{"compound": "Mn1 Pb15 S48(010)", "space_group": "P1, no. 1", "method": "r2SCAN+rVV10", "γ_surf [J m-2]": 0.27}
{"compound": "Ir1 Nb1 Ni2(010)", "space_group": "Cmcm, no. 63", "system": "no spin", "method": "r²SCAN", "γ_surf [J m-2]": 2.53}
{"compound": "Bi1 O4 Sb1(10-1)", "space_group": "P21/c, no. 14", "method": "r2SCAN+rVV10", "γ_surf [J m-2]": 0.83}
{"compound": "Gd3Pd6Al2", "space_group": "Im-3m", "system": "(110) surface", "method": "r²SCAN", "γ_surf [J m-2]": 1.37}
{"compound": "In2 Mg2 S5(11-20)", "space_group": "P3m1, no. 156", "method": "r2SCAN+rVV10", "γ_surf [J m-2]": 0.65}
{"compound": "As3 Ge1 Rh4(10-1)", "space_group": "Pm, no. 6", "method": "r²SCAN", "γ_surf [J m-2]": 1.22}
{"compound": "Ba2BiSbO6", "space_group": "R-3", "system": "(11-20) surface, another cut", "method": "r²SCAN", "remark": "may be polar", "γ_surf [J m-2]": 1.34}
{"compound": "Mg17Zn9RuO27", "space_group": "R3m", "system": "(01-12) surface", "method": "r²SCAN", "γ_surf [J m-2]": 0.98}
{"compound": "Pt2 Sr1(331)", "space_group": "Fd-3m, no. 227", "method": "r²SCAN", "γ_surf [J m-2]": 1.22}
{"compound": "NdPdAs", "space_group": "P63/mmc", "system": "(11-24) surface", "method": "r²SCAN", "γ_surf [J m-2]": 1.08}
{"compound": "Nb2CAs MAX phase", "space_group": "P63/mmc", "system": "(0001) surface", "method": "r²SCAN", "γ_surf [J m-2]": 1.79}
{"compound": "Ba8 Bi8 In8 O48 Rh1 Sr7(001)", "space_group": "P1, no. 1", "method": "r²SCAN", "γ_surf [J m-2]": 1.05}
{"compound": "Mg18Zn17SnSe18S18", "space_group": "P3m1", "system": "(11-20) surface", "method": "r²SCAN", "γ_surf [J m-2]": 0.49}
{"compound": "As16 Bi1 Sn8 Zn7(103)", "space_group": "I-4, no. 82", "method": "r²SCAN", "γ_surf [J m-2]": 0.51}
{"compound": "C1 Mg2 Sc6(100)", "space_group": "Fm-3m, no. 225", "method": "GGA-PBEsol", "γ_surf [J m-2]": 1.23}
{"compound": "SrH(OH)", "space_group": "P21/m", "system": "(100) surface", "method": "r²SCAN", "γ_surf [J m-2]": 0.26}
{"compound": "Mo2 O8 Zr1(22-1)", "space_group": "C2/c, no. 15", "method": "r²SCAN", "remark": "perhaps lowered by a distortion", "γ_surf [J m-2]": 0.64}
{"compound": "HfGeO4", "space_group": "I41/a", "system": "(105) surface", "method": "r2SCAN+rVV10", "γ_surf [J m-2]": 1.80}
{"compound": "Ba3 Sn2(100)", "space_group": "P43212, no. 96", "method": "r²SCAN", "γ_surf [J m-2]": 0.59}
{"compound": "Pt2 Sc1 Sn1(211)", "space_group": "Fm-3m, no. 225", "method": "r²SCAN", "γ_surf [J m-2]": 1.13}
{"compound": "Ir2Pd", "space_group": "Immm", "system": "(110) surface", "method": "r²SCAN", "γ_surf [J m-2]": 2.09}
{"compound": "Co1 Pd8(301)", "space_group": "I4/mmm, no. 139", "method": "r²SCAN", "γ_surf [J m-2]": 1.55}
{"compound": "Co2 Fe1 Mn1(100)", "space_group": "Fm-3m, no. 225", "method": "r²SCAN", "γ_surf [J m-2]": 2.60}
{"compound": "Dy3 Ga8 Ni3(001)", "space_group": "Immm, no. 71", "system": "no spin", "method": "r²SCAN", "γ_surf [J m-2]": 1.27}
{"compound": "Al1 Bi2 In1(210)", "space_group": "P-4m2, no. 115", "method": "r2SCAN+rVV10", "γ_surf [J m-2]": 0.54}
{"compound": "ZrFe3Si2", "space_group": "C2/m", "system": "(20-1) surface", "method": "r²SCAN", "γ_surf [J m-2]": 2.15}
{"compound": "Cr2 O8 V1(001)", "space_group": "C2/m, no. 12", "method": "r2SCAN+rVV10", "γ_surf [J m-2]": 0.19}
{"compound": "Ba4BiS2", "space_group": "Cmcm", "system": "(023) surface", "method": "r2SCAN+rVV10", "γ_surf [J m-2]": 0.52}
{"compound": "ZrFe4Al", "space_group": "F-43m", "system": "(110) surface", "method": "r²SCAN", "γ_surf [J m-2]": 2.18}
{"compound": "Ag5 Tl1 Y6(132)", "space_group": "Cmmm, no. 65", "method": "r²SCAN", "γ_surf [J m-2]": 1.05}
{"compound": "As4 S3 Y8(010)", "space_group": "C2/m, no. 12", "method": "GGA-PBEsol", "γ_surf [J m-2]": 0.74}
{"compound": "B1 Ga7 Nb8 O32(021)", "space_group": "Cm, no. 8", "method": "r²SCAN", "γ_surf [J m-2]": 0.84}